At the LAK + Landauer transport level, C solutes at the coherent Σ3 (112) twin, tilt axis [1-10], in bcc W (interstitial, 1.36 solute atoms per nm²) (remark: the same calculation in r2SCAN missed its lab check on pure metals' clean boundaries; may not be converged) shows a RA_doped − RA_clean of 0.030 fΩ m², a RA of 1.13 fΩ m², a mean electron reflectance of 45.3 % and a Landauer G/A of 0.3997 ×10¹⁵ S/m². According to r2SCAN meta-GGA, Ni at the fcc Cu Σ19(331)[1-10] symmetric tilt grain boundary (one solute atom per 1.11 nm²) (remark: this method missed its lab check) has an energy change on moving the solute from a substitutional site in bulk Cu to the most stable segregation site of -0.04 eV. According to binary-encounter-Bethe (BEB) theory on G0W0 levels//ωB97X-D3(BJ), gaseous InCl(NH2) (name: amidochloroindium) (remark: not checked against measurements) has an electron-impact total ionization cross section (TICS) at 10 eV of 0.157 Å², an electron-impact total ionization cross section (TICS) at 12 eV of 0.768 Å², an electron-impact total ionization cross section (TICS) at 15 eV of 2.34 Å², an electron-impact total ionization cross section (TICS) at 20 eV of 4.75 Å², an electron-impact total ionization cross section (TICS) at 30 eV of 7.82 Å² and an electron-impact total ionization cross section (TICS) at 50 eV of 10.4 Å². At the HSE06 hybrid DFT level, Mg on B's site in h-BN [P63/mmc] (at the measured lattice, charge +1, spin 1, about C3v symmetry, nucleus: N with 2 B at 1.43 Å and 1 Mg at 1.99 Å, with the most spin, mean of 3 alike) shows a p-orbital spin population in the atom's PAW sphere of 0.388 electrons. At the DD-PBE0 on HSE06 geometries level, a substitutional indium impurity at the zirconium site in monoclinic ZrO2 (charge +1, spin 1, about C1 symmetry, nucleus: In with 6 O at 2.08 to 2.34 Å, part of the defect, 2.21 Å from the atom with the most spin) (remark: a lower, rearranged state exists) shows a NQCC of ¹¹⁵In of 130 MHz and a N↑ − N↓ in the atom's Voronoi cell of -0.003 electrons. At the HSE06 (relaxed in HSE06) + transition-state theory with r2SCAN prefactors level, a-In-Zn-O (In:Zn = 5:1) containing an H_i defect (174-atom sample no. 5) (remark: a learned potential made the glass; the activation energy is too high, to judge by measurements) shows a lg(D_0 / cm² s⁻¹), charge state +1, Arrhenius fit over 100–400 °C of -0.5. At the r2SCAN-D4//ωB97X-D3(BJ) level, the entrance complex for the Nb(CH3)3Cl + CH3Cl abstraction channel of the gas-phase Nb(CH3)3Cl2 + CH3 reaction (doublet) (remark: not checked against measurements) shows a H(298 K) − ΣH(free reactants, 298 K) of 1.2 kJ mol⁻¹. According to HSE06 hybrid DFT, a Si dangling bond (backed by three Si, a model of the Pb1 centre) near the interface of SiO2 on (001)-oriented Si (structure model 2) (1.1 Å into the Si from interface 2, total charge 0, reaction: Si• + HF → Si-F + H) (remark: one path at one site in one model; the released atom ends up bonded, not free; an end point may not be fully relaxed; not checked against measurements) has an activation barrier in the forward direction of 1.32 eV. At the ωB97M-V/SMD//B3LYP-D4 level, the aqueous cleavage of the B-O bond of B(OH)F-OSi(OH)3 (a cluster model of borosilicate glass) by F⁻ with NH4⁺ (3 further explicit waters, etchant at 1 mol/L, its parts already together, associative path) (remark: this method missed its lab check) shows an electronic energy of the entrance-channel complex relative to the separated-reactant asymptote of -58.3 kJ mol⁻¹, an electronic energy of the first transition state (B-F bond formation) relative to the separated reactants of -58.6 kJ mol⁻¹, an electronic energy of the first intermediate (adduct) relative to the separated reactants of -105.8 kJ mol⁻¹, an E_el(TS2, H transfer) − E_el(separated reactants) of -39.6 kJ mol⁻¹, a ΔE_elec of INT2 (adduct) vs. separated reactants of -41.1 kJ mol⁻¹ and an electronic energy of the product complex relative to the isolated reactants of -92.6 kJ mol⁻¹. At the r2SCAN+rVV10//rev-vdW-DF2 level, CH2OH adsorbed on the (211) surface of iridium precovered with 1.6 hfac per nm² (1.82 nm² cell, hfac: hexafluoroacetylacetonate) (remark: the same calculation in rev-vdW-DF2 missed its lab check on clean surfaces) shows an E_form (ref. CH4(g), H2O(g), H2(g)) of -0.21 eV. According to PBEsol on HSE06 geometries, Ca on Al's site next to Li on Al's site in wurtzite AlN [P63mc] (charge 0, spin 1/2, about C1 symmetry, nucleus: Al with 4 N at 1.84 to 1.96 Å, 2.79 Å from the atom with the most spin) has an e²qQ/h of ²⁷Al of 11.0 MHz and a N↑ − N↓ in the atom's Voronoi cell of 0.006 electrons. At the PBEsol ΔSCF on r2SCAN+rVV10 geometries level, an F atom (bonded to S; one of 4 alike) of intact adsorbed SF4 on bare (100)-oriented silicon surface with asymmetric dimers in a primitive (2×2) pattern (coverage 0.85 per nm²) (remark: not checked against measurements; at best metastable, as a reacted form is lower) shows a core-level F 1s binding-energy shift relative to F bonded to S in gaseous SF4, a mean over 4 such atoms of -4.22 eV. According to GGA-PBEsol, tetragonal CaCu9Cd2 [P4/mbm] (r2SCAN structure) has a ballistic conductance per unit area across the (001) plane of 0.597 ×10¹⁵ S/m², a ballistic conductance per unit area across the (100) plane of 0.708 ×10¹⁵ S/m², a ballistic conductance per unit area across the (110) plane of 0.689 ×10¹⁵ S/m², a ballistic conductance per unit area across the (101) plane of 0.634 ×10¹⁵ S/m² and a ballistic conductance per unit area across the (111) plane of 0.664 ×10¹⁵ S/m². According to r2SCAN on r2SCAN+rVV10 geometries, one He atom in x = 1.5 composition of a-SiOₓ modeled by Si44O66 (at one cell's bottleneck, in a ring of 7 Si and 5 O atoms, centred 2.28 Å from the nearest atom of the undisturbed glass, closest contact He to O 2.38 Å) (remark: not checked against measurements; the glass is a bond-switching model) has an E_TS − E_gas for permeation (TS: highest point of the easiest path through the glass, gas: free-gas reference state) of 0.22 eV and an E_a for diffusion (highest transition state on the easiest route through the glass vs. the most stable site) of 0.22 eV. According to HSE06 hybrid DFT, interstitial C near the interface of SiO2 on the polar faces of 4H-SiC (model 3) (5.0 Å into the amorphous SiO2 from interface 2, the C face, (000-1), of 4H-SiC against SiO2, bonded to 1 O + 1 Si at charge +2, bonded to 1 O + 2 Si at charge -2) (remark: one site in one model) has an integrated spin density in charge state +2 of 0.00 μB, a nearest-neighbor distance of the C atom, to O, charge state +2 of 1.111 Å and an IAO atomic charge of C for the defect in charge state +2 of 0.31 e. According to r2SCAN+rVV10//rev-vdW-DF2, CH3C(CH2)N* → CH3CN* + CH2* on Si-terminated CoSi2(111) with 16.1 preadsorbed Si atoms/nm² (1.12 nm² cell) (remark: not checked against measurements) has a ΔE_rxn (species adsorbed separately) of 1.38 eV. At the r2SCAN on HSE06 geometries level, Ti on Hf's site next to interstitial N in monoclinic HfO2 [P21/c] (charge +2, spin 1/2, about C1 symmetry, nucleus: Hf with 7 O at 2.03 to 2.43 Å, 3.23 Å from the atom with the most spin) shows a N↑ − N↓ in the atom's Voronoi cell of 0.009 electrons. At the r2SCAN with HSE06 band edges level, Cr on Dy's site in Dy2O3 [Ia-3] (on the 8a site with 6 O neighbours at a mean 2.28 Å) (remark: this method missed its lab check on levels) shows a 0–0 transition energy for electron capture starting from charge state +1 of 3.65 eV, a d_FC (electron capture, initial charge state +1) of 0.96 eV, a mean phonon energy ħω for electron capture at q = +1 of 66 meV, a lower limit of the Huang-Rhys parameter for electron capture at q = +1 of 14.5, a classical NMP barrier (e⁻ capture, initial charge state +1) of 1.88 eV and a 300 K emission peak width (FWHM) for capture of a CBM electron by the +1 charge state of 0.64 eV. According to r2SCAN meta-GGA, a substitutional sodium impurity at the gallium site in α-GaN (charge -2, C3v symmetry, local vibrational mode: the 7th highest of 7, mainly a stretch of N-Na, in a phonon gap) has a squared amplitude of the normalised mass-weighted eigenvector on one N atom at a distance of 2.20 Å from the defect Na of 0.60 and a KE(defect Na)/KE(mode) of 0.15. According to LAK with a full core hole on r2SCAN geometries, an O atom (neighbours Zn at 1.82 Å (which has 3 O), In at 2.09 Å (5 O), In at 2.10 Å (5 O)) in amorphous In-Ga-Zn oxide (In:Ga:Zn = 5:1:6) (defect-free, quenched sample 5, 1 eV broadening, energy scale calibrated to ZnO's measured peak) (remark: not checked against measurements; a learned potential made the glass) has an oxygen K-edge photoabsorption cross section at peak 1 of 3 of 1.01 Mb, an absolute height of the 2nd of 3 peaks in the oxygen K-edge absorption spectrum of 0.56 Mb and an absolute height of the 3rd of 3 oxygen K-edge absorption peaks of 0.45 Mb. According to ωB97M-V/C-PCM//B3LYP-D4, the breaking of the Ge-O bond in a cluster model of GeO2, Ge(OGeH3)2(OH)-OGeH3, on reaction with F⁻ in the aqueous phase (3 further explicit waters, etchant at 1 mol/L, associative path) (remark: this method missed its lab check; the change with temperature is unreliable) has a log10 k (Eyring, per bond, k in s⁻¹, 80 °C, 1 M etchant) of 1.8. At the r2SCAN+rVV10 level, the band of the Ga-O stretch of O bonded to Ga and Mo (mixed with the symmetric Mo-O stretch of O bonded to Ga and Mo; the lower in wavenumber of 2 such; one mode per cell) at the reacting site after the step O-H* + O-MoO2Cl* → (O)2MoO2* + HCl (earlier: MoO2Cl2 binds at O-H and loses Cl as HCl) on amorphous InGaZnO4 with 6.9 OH per nm² (1.2 nm² cell) (remark: such values missed their lab check in r2SCAN+rVV10; one small patch, and a learned potential made the glass; the product may have lower forms) shows a wave number (harmonic) of 493 1/cm and a harmonic vibrational frequency upon H-to-D isotopic substitution of 498 1/cm. According to RPBE//rev-vdW-DF2, the reaction NH2* → NH* + H* on Al/Cu-terminated θ-CuAl2(101) has an activation energy from the adsorbed reactant of 1.50 eV. According to r2SCAN+rVV10 on rescaled PBEsol geometries, the [3-31]-oriented step edge on the (110) face of WSi2 (C11b structure, unreconstructed, one layer high) (remark: this method missed its lab check) has a line energy of an isolated step (extrapolated from terraces 3.4 to 10.2 Å wide) of 128.7 meV/Å. According to harmonic transition-state theory on rev-vdW-DF2, the reaction Ni(EtCp)2* + O* → Ni(cyclo[C(CHCH3)CHCHCHCH])(EtCp)* + OH* on Ni(111) (remark: this method missed its lab check on barriers; an adsorbate's ring lies on the surface, and has nearly left its metal; the barrier may be too low, as DFT didn't follow the whole path) has a log10 of the reverse rate coefficient in s⁻¹ per surface site at 300 °C, for unit coverages of the reacting species of -7.7. At the PBEsol ΔSCF on HSE06 geometries level, a Ga atom (bonded to 1 F at 1.76 Å and 3 N at 1.91 to 1.94 Å; bonded to the added F; 0.9 Å into the GaN from the interface at the Ga face (0001) of GaN) at a Ga dangling bond (backed by three N) with added F (charge 0; at the interface at the Ga face (0001) of GaN) in a stack of SiO2 on the polar faces of GaN (remark: atoms' shifts narrowly missed their lab check; one small model of the interface) shows a Ga 2p core-level shift relative to the mean binding energy inside defect-free GaN of -0.28 eV, a Ga 2p initial-state shift with respect to the average binding energy in the interior of the GaN without the defect of -0.67 eV and a screening contribution to the Ga 2p core-level shift, referenced to the average inside the GaN without the defect of 0.39 eV. According to HSE06-D3(BJ)//r2SCAN+rVV10, the reaction Cr* + 3 F* + 2 HCl(g) → Cr vacancy + CrFCl2(g) + 2 HF(g) at a top Cr atom (originally bonded to 5 F) on CrF3(01-12) at its fivefold site (1.27 nm² cell) (remark: r2SCAN+rVV10 missed its lab check on which materials etch; includes a rearrangement of the surface) has a net reaction energy per atom removed of 5.52 eV. At the RPBE//r2SCAN+rVV10 level, the etch step (*N)2(*NH)Si(SH) + HCl(g) → (*N)2(*NH)SiCl + H2S(g) (HCl replacing SH) on (0001) face of beta-Si3N4 carrying 6.0 NH2 and 6.0 NH groups per square nanometer (1.50 nm² cell) (remark: r2SCAN+rVV10 missed its lab check on barriers; a higher saddle may lie on the way; a lower path may exist; the saddle may be that of another motion) shows a barrier height relative to the separated reactants of 1.39 eV and a ΔE‡_rev (adsorbed products → TS) of 1.78 eV. According to HSE06 on r2SCAN+rVV10 geometries, zinc blende ZnO with Na on 4.17% of the cation sites and compensating vacancies on 2.08% of the O sites (stress-free, one quasi-random Zn46Na2O47 cell) (remark: this method missed its lab check) has a computed bandgap (counting any defect levels) of 2.3 eV. According to HISS, single hydrogen atom at an oxygen vacancy site in amorphous In-Ga-Sn oxide, cation ratio In:Ga:Sn = 4:1:1 (remark: a learned potential made the glass; not checked against measurements; in r2SCAN it would probably ionise first at some sites) has a σ over sites of the lowest single-hop barrier for metal-bonded H to hydroxyl, charge +1 of 0.31 eV and a σ of the lowest single-hop E_m over sites (H transfer from metal to metal, charge +1) of 0.58 eV. At the harmonic transition-state theory on rev-vdW-DF2 level, the reaction SiCl4* → SiCl3* + Cl* on Ni-terminated δ-Ni2Si(100) (axes b < a < c) precovered with 2.9 CH2CHCH2 per nm² (1.05 nm² cell) (remark: this method missed its lab check on clean surfaces' barriers; the layer rearranges into a higher form than its reference, and a lower one may exist; may be too fast, as any rise to the separated fragments isn't counted) shows a log₁₀ of the forward rate constant k_f (s⁻¹) at 200 °C of 1.5, a log₁₀ of the forward rate constant k_f (s⁻¹) at 300 °C of 3.3, a log₁₀ of the forward rate constant k_f (s⁻¹) at 400 °C of 4.6 and a log10(reaction probability per collision from the gas) at 300 °C, site blocking by the layer ignored of -8.6. At the LAK on r2SCAN geometries level, an O atom (bonded to 2 In and 1 Ga; 2.88 Å from the defect) at an O vacancy holding two H (charge 0; as two H on metals; the missing O was bonded to 1 In and 2 Ga; nearest metals Ga at 2.0 Å, In at 2.1 Å, Ga at 2.5 Å, In at 3.0 Å and Ga at 3.4 Å) in amorphous indium gallium zinc oxide with an atomic ratio of In:Ga:Zn = 2:3:1 (remark: such values missed their lab check; a learned potential made the glass) shows a nuclear quadrupole coupling constant C_Q of ¹⁷O of 4.75 MHz.